Computed values

* rhombohedral Lu3AlO6 in R-3, neutral V_Al defect (site 2 of 2), pure-element reservoirs, 40-atom supercell: PBEsol defect formation energy 12.11 eV
* Bi4Sb2Se3Te6 in P3m1, neutral Sb-on-Bi antisite (site 2 of 4), 45-atom cell, from the pure elements: MACE-MPA-0+D3(BJ) (machine-learned potential) defect formation energy 0.31 eV
* monoclinic MnFe4CoNi2 in P2/m, neutral V_Fe defect (next to 2 Co, 4 Fe, 2 Mn and 4 Ni), pure-element reservoirs, 32-atom supercell: r2SCAN (remark: doubtful: it includes the strain energy of another functional's geometry) defect formation energy 1.31 eV
* tetragonal SnGe4SiN8 in I-4, neutral V_Ge defect, pure-element reservoirs, 28-atom supercell: HSE06 defect formation energy 8.27 eV
* orthorhombic Hf2SnGeO8 in Cmm2, neutral Sn_Ge defect, pure-element reservoirs, 48-atom supercell: r2SCAN defect formation energy -0.34 eV
* cubic Ba3Co4Ge4 in I-43m, neutral V_Ba defect, pure-element reservoirs, 33-atom supercell: PBEsol defect formation energy 2.22 eV
* GaAl4P4As in Cm, neutral Al-on-P antisite (site 2 of 4), 30-atom cell, from the pure elements: mBEEF (remark: doubtful: the cell isn't fully relaxed) defect formation energy 4.74 eV
* rhombohedral SnGe9Si6 in R3m, neutral V_Ge defect (site 7 of 9), pure-element reservoirs, 48-atom supercell: optPBE-vdW (remark: doubtful: it includes the strain energy of another functional's geometry) defect formation energy 1.79 eV
* triclinic CdHg2ZnTe4 in P1, neutral V_Cd defect, pure-element reservoirs, 32-atom supercell: r2SCAN defect formation energy 2.39 eV
* trigonal Ta7NbN4 in P3m1, neutral V_Ta defect (site 6 of 7), pure-element reservoirs, 48-atom supercell: r2SCAN defect formation energy 2.27 eV
* ScGaAl6N8 in Pm, neutral Al vacancy (site 5 of 6), 32-atom cell, from the pure elements: PBEsol defect formation energy 9.39 eV
* rhombohedral In4GaAl2As7 in R3m, neutral V_Al defect (site 2 of 2), pure-element reservoirs, 42-atom supercell: SevenNet-0 (machine-learned potential) defect formation energy 2.40 eV
* monoclinic NiAgCu2Al6 in Cm, neutral Ag_Al defect (site 3 of 6), pure-element reservoirs, 30-atom supercell: r2SCAN defect formation energy 0.23 eV
* Sc6Si2Te3Se in P-1, neutral Te vacancy (site 1 of 2), 36-atom cell, from the pure elements: PBEsol defect formation energy 3.44 eV
* tetragonal MnFe3Co3Pt in P4mm, neutral Fe_Pt defect, pure-element reservoirs, 32-atom supercell: PBEsol (remark: not the ground state) defect formation energy 1.12 eV
* rhombohedral Y8Si3Te3Se in R-3m, neutral V_Te defect, pure-element reservoirs, 30-atom supercell: r2SCAN defect formation energy 4.18 eV
* ilmenite CdSnO3 in R-3, neutral C_i defect, pure-element reservoirs, 40-atom supercell: r2SCAN (remark: doubtful) defect formation energy 5.39 eV
* trigonal HfSnS4 in P3m1, neutral Hf_Sn defect (site 1 of 2), pure-element reservoirs, 48-atom supercell: vdW-DF2 (remark: doubtful: it includes the strain energy of another functional's geometry) defect formation energy -3.71 eV
* tetragonal Ta2Pt9Ni in P4/mmm, neutral V_Pt defect (site 3 of 4), pure-element reservoirs, 24-atom supercell: SevenNet-0 (machine-learned potential) defect formation energy 1.25 eV
* NiAuIn4 in P4/mmm, neutral In vacancy, 24-atom cell, from the pure elements: PBEsol (remark: doubtful) defect formation energy 1.44 eV
* orthorhombic Hf2Zn3In in Fmmm, neutral V_Zn defect (next to 6 Hf, 1 In and 4 Zn), pure-element reservoirs, 36-atom supercell: N12 (remark: doubtful: it includes the strain energy of another functional's geometry) defect formation energy 2.06 eV
* orthorhombic Si8C7Ge in Amm2, neutral V_C defect (site 4 of 4), pure-element reservoirs, 32-atom supercell: PBEsol defect formation energy 2.12 eV
* orthorhombic GaAlSb2 in Pmm2, neutral Al_Sb defect (site 1 of 6), pure-element reservoirs, 24-atom supercell: r2SCAN (remark: doubtful) defect formation energy 2.17 eV
* anti-NiAs-type RhB, neutral V_Rh defect, 32-atom simulation cell, B-rich chemical potentials: PBEsol defect formation energy 2.25 eV